Computed values

[r2SCAN+rVV10] SnBr4 adsorbate on the (101) surface of α-cristobalite SiO2 with a single silanol coverage of 4.9 per nm², molecular adsorption, coverage 0.61 nm⁻² (remark: this method missed its lab check): adsorption energy (negative if bound) = -0.60 eV
[r2SCAN+rVV10] one Ni atom on free-standing graphene with a Stone-Wales defect, where it lands, in a periodic sheet of 72 atoms: φ on the metal-atom side = 3.87 eV
[r²SCAN] SrTiO3 (space group Pm-3m), brittle cleavage parallel to the (100) crystallographic plane, cubic perovskite structure, cut between atomic planes 1.95 Å apart, with Sr and O outermost on one side and Ti and O on the other (remark: in r2SCAN the structure is unstable, or nearly so, even before it's strained): energy per unit area to pull the two half-crystals rigidly apart by 1.4 Å = 2.147 J m⁻², energy per unit area to pull the two half-crystals rigidly apart by 1.9 Å = 2.467 J m⁻², energy per unit area to pull the two half-crystals rigidly apart by 2.6 Å = 2.666 J m⁻², energy per unit area to pull the two half-crystals rigidly apart by 3.6 Å = 2.758 J m⁻²
[r2SCAN+rVV10] Y-doped polar orthorhombic ZrO2 (Pca2₁) with Y on 6.25% of cation sites, compensating vacancies on 1.56% of O sites, and the dopants filling adjacent cation planes normal to b in turn, uniform P → −P switching, O through the cation planes via Pbcm, unstressed Zr30Y2O63 cell (remark: not checked against measurements): transition-state energy for polarization switching, relative to the initial polar state = 133.1 meV per formula unit, relative energy of the reversed state (initial state = 0, dopants not redistributed) = -0.1 meV per formula unit, half of the polarisation reversal 2P_s along the c-axis = 66.4 μC cm⁻²
[r²SCAN] amorphous multicomponent oxide with In, Ga and Zn cations in a mole ratio of 4:1:1, O atom (bonded to 2 In and 2 Zn; 3.15 Å from the defect) at an O vacancy (charge +2; the missing O was bonded to 3 In and 1 Zn; nearest metals In at 2.4 Å, In at 2.4 Å, In at 2.5 Å, Zn at 2.5 Å and Zn at 3.2 Å) (remark: such values missed their lab check; a learned potential made the glass; the sign means little, as η is near 1): ¹⁷O NMR quadrupolar coupling parameter C_Q = 2.97 MHz, electric-field-gradient (EFG) asymmetry η = 0.99
[LC-ωPBE-D3(BJ)/SMD//B3LYP-D4] In–O bond cleavage in In(OH)2(H2O)-OIn(OH)2(H2O) (a cluster model of In2O3) by H2PO4⁻ in aqueous solution, pathway with the entering group first bound to the metal, at 1 M etchant with 3 more explicit waters (remark: this method missed its lab check; includes the metal's uptake of water; the metal may hold too few waters; forms with a further bridge, which can be much lower, were left out): ΔG of the reactant complex vs. separated reactants (25 °C) = -43.8 kJ mol⁻¹, activation free energy from the separated reactants to the first transition state (In–O bond formation) at 25 °C = -31.2 kJ mol⁻¹, G(first intermediate) − G(separated reactants) at 25 °C (intermediate with the bond intact and a new non-water group on the metal) = -88.9 kJ mol⁻¹, relative Gibbs energy of TS2 (In-O formation and H transfer, 25 °C, separated reactants = 0) = -84.8 kJ mol⁻¹, ΔG of the second intermediate vs. separated reactants (bond intact, new ligand other than H2O on the metal, 25 °C) = -86.8 kJ mol⁻¹, Gibbs free energy change from the isolated reactants to transition state 3 (indium–oxygen bond scission) at 25 °C = -42.5 kJ mol⁻¹
[scalar-relativistic r2SCAN] Zn + Hf system (two neutral atoms in free space), lowest-energy state found, classical scattering from the repulsive branch, as a function of c.m. collision energy (remark: not checked against measurements): diffusion cross-section Q⁽¹⁾ at E = 100 eV = 4.32 Å², diffusion cross-section Q⁽¹⁾ at E = 300 eV = 2.76 Å², diffusion cross-section Q⁽¹⁾ at E = 1000 eV = 1.59 Å², diffusion cross-section Q⁽¹⁾ at E = 3000 eV = 0.897 Å²
[HSE] alpha-Al2O3, Si-vacancy pair (Si_Al–V_Al), lowest-energy structure taken separately for each charge (remark: the supercell may bias an open shell's anisotropy; not checked against measurements): ε(0/-1) − E_VBM at ΔV/V = -1.5% (hydrostatic) = 1.327 eV, ε(0/-1) − E_VBM at ΔV/V = +1.5% (hydrostatic) = 1.326 eV, Fermi level above EV at which the stable charge state changes between 0 and -1, with -2% biaxial strain in the (001) plane = 1.261 eV, Fermi level above EV at which the stable charge state changes between 0 and -1, with +2% biaxial strain in the (001) plane = 1.213 eV, thermodynamic transition level (0/-1) relative to the valence band maximum, uniaxial stress along [100] giving -1% strain, energetically preferred orientation = 1.316 eV, thermodynamic transition level (0/-1) relative to the valence band maximum, uniaxial stress along [100] giving +1% strain, energetically preferred orientation = 1.310 eV